PbTiTeO6 in #163 by HSE06 -> calculated Eg (direct) 2.65 eV, bandgap calculated with spin–orbit coupling (SOC) 2.61 eV, calculated SOC-corrected minimum direct gap 2.61 eV
Zr2Cr2Si2C in #12 by r2SCAN -> EFG Vzz (Zr) 1.25 ×10²¹ V/m², Zr quadrupolar asymmetry parameter ηQ 0.94, Zr NQCC (absolute value) 5.30 MHz, highest NQR transition frequency for Zr 1.42 MHz, EFG Vzz (Cr) 3.64 ×10²¹ V/m², Cr quadrupolar asymmetry parameter ηQ 0.91
Nb2Fe3Ru in #194 by r2SCAN -> wavelength of the reflectance dip 430 nm, reflectance at the local minimum of the reflection spectrum 57 %
CsAuP2S7 in C2/c by r2SCAN+rVV10 -> volume 26.1 Å^3/atom
Ru2SnP in #59 by r2SCAN -> CIELAB lightness L* 72, a* (CIELAB colour) 2, CIELAB yellow-blue coordinate b* 1, chroma in the CIE L*a*b* colour space 3
Mn7FeO10Cl3 in #225 by r2SCAN+U -> net magnetic moment μ 0.90 Bohr magnetons per atom
NiGeS in Pca21 by r2SCAN -> per-atom electron population of the occupied S(3p) states 4.5, centroid of the occupied S 3p PDOS (E_VBM = 0) -4.05 eV
Na2SnBr5 in #63 by r2SCAN+rVV10 -> real permittivity ε′ at 633 nm 3.8, absorptive part ε2 of the complex permittivity for 633 nm light 1.1
LaAuBi in R-3m by r2SCAN+rVV10 -> per-atom electron population of the occupied Bi(6s) states 1.7, band center ε_6s − EF of occupied Bi states -11.14 eV, per-atom electron population of the occupied Bi(6p) states 3.6, band center ε_6p − EF of occupied Bi states -2.59 eV
CsTbZnSe3 in #63 by r2SCAN+rVV10 (remark: 4f levels left out) -> E above hull 0.0 meV atom⁻¹, mass density 5.54 g/cm³; vs experiment: density 5.493 g/cm³ (orthorhombic, 153 K, X-ray density)
Nb2W3B2 in #12 by r2SCAN -> unscreened intraband plasma energy 3.77 eV, smallest eigenvalue of the unscreened plasma frequency tensor 3.56 eV, lowest-energy plasmon 23.71 eV, fraction of incident sunlight absorbed by an opaque specimen 41 %, VLT (10 nm film) 19 %, width of the energy range where the principal components of Re ε differ in sign 0.00 eV
Sr2SmNbO6 in #14 by r2SCAN shifted to the HSE06 gap -> refractive index at 589 nm for light polarized nearly perpendicular to the ab plane 2.05, real part of the refractive index for E ∥ b at 589 nm 2.06, refractive index at 589 nm in a direction 7° from the a axis 2.06
Zr3Pd2Ga4 in #12 by r2SCAN -> imaginary part of the dielectric constant due to interband transitions at 3 eV 14, imaginary part of the dielectric constant due to interband transitions at 5 eV 10
Na2Au2SeS in #38 by r2SCAN -> VB1–VB2 splitting 1.51 eV
ZrSe2S in #11 by r2SCAN+rVV10 -> stiffness matrix element C11 91.7 GPa, stiffness matrix element C12 24.2 GPa, stiffness matrix element C13 15.7 GPa, stiffness matrix element C22 138 GPa, stiffness matrix element C23 17.8 GPa, stiffness matrix element C33 47.8 GPa
KNa2MnS4 in #121 by HSE06 -> calculated energy band gap 1.79 eV
SrCo2O4 in P21/m by r2SCAN+U -> volume 11.1 Å^3/atom
K3Ba2NpO6 in #12 by r2SCAN+U -> net magnetization 0.10 T
SrMgCu in #71 by r2SCAN -> ρ × λ (worst axis) 26.3 ×10⁻¹⁶ Ω m²
CaRu4Ge6 in I-42m by r2SCAN -> ρ × λ (worst axis) 123 ×10⁻¹⁶ Ω m²
ThMgZn in #189 by r2SCAN -> per-atom electron population of the occupied Th(6d) states 3.6, band center ε_6d − EF of occupied Th states -1.73 eV, per-atom electron population of the occupied Th(5f) states 0.4, band center ε_5f − EF of occupied Th states -1.09 eV, per-atom electron population of the occupied Zn(3d) states 9.9, band center ε_3d − EF of occupied Zn states -7.30 eV
C14H10Cl2N4 in #15 by r2SCAN+rVV10 -> electron band mass 4.90 m₀
Sc6AsSe3S2 in #12 by r2SCAN -> reflectance (λ = 450 nm) 18 %, reflectance (λ = 550 nm) 22 %, reflectance (λ = 633 nm) 46 %, reflectance (λ = 650 nm) 49 %
CsCaBr3 (cesium calcium bromide) in #140 by r2SCAN+rVV10 -> VB1–VB2 splitting 0.00 eV
Cs4As3 in Cmcm by r2SCAN+rVV10 -> a-axis electron effective mass 2.6 m₀, effective mass of electrons along the crystallographic c axis 2.9 m₀, electron m* (∥ b) 25 m₀
TiNi4Rh in #191 by r2SCAN -> DOS at EF 0.88 per eV per atom
TeSe2 in C2 by r2SCAN+rVV10 -> EFG Vzz (Te) -83.3 ×10²¹ V/m², Te quadrupolar asymmetry parameter ηQ 0.24, EFG Vzz (Se) -44.9 ×10²¹ V/m², Se quadrupolar asymmetry parameter ηQ 0.50
CaZnCo2F8 in #65 by r2SCAN+U -> EFG Vzz (Ca) 2.94 ×10²¹ V/m², Ca quadrupolar asymmetry parameter ηQ 0.16, Ca NQCC (absolute value) 2.90 MHz, highest NQR transition frequency for Ca 0.621 MHz, EFG Vzz (Zn) 0.93 ×10²¹ V/m², Zn quadrupolar asymmetry parameter ηQ 0.65
K2PtICl3 in Amm2 by r2SCAN+rVV10 -> DOS effective mass md* of the conduction band 1.0 m₀, effective density of states in the conduction band at room temperature 2.5e+19 cm⁻³, energy separation between the two lowest conduction bands 3.25 eV, hole effective mass 1.8 m₀, valence band DOS mass 6.4 m₀, VB effective density of states at room temperature 4.1e+20 cm⁻³
Ti2VIr in P42/mmc by r2SCAN -> unscreened plasma frequency 3.74 eV, rms band velocity at the Fermi level 3.24 ×10⁵ m/s, product of electrical resistivity ρ and carrier mean free path λ 12.0 ×10⁻¹⁶ Ω m², smallest principal plasma frequency 3.20 eV, max. plasma freq. 3.99 eV, ρ × λ (best axis) 10.7 ×10⁻¹⁶ Ω m²
Sc2Zn16Si in #160 by r2SCAN -> imaginary part of the dielectric constant due to interband transitions at 3 eV 26, imaginary part of the dielectric constant due to interband transitions at 5 eV 5.5
Ba4Ag5Au2 in P2/m by r2SCAN -> imaginary part of the dielectric constant due to interband transitions at 3 eV 5.5, imaginary part of the dielectric constant due to interband transitions at 5 eV 4.0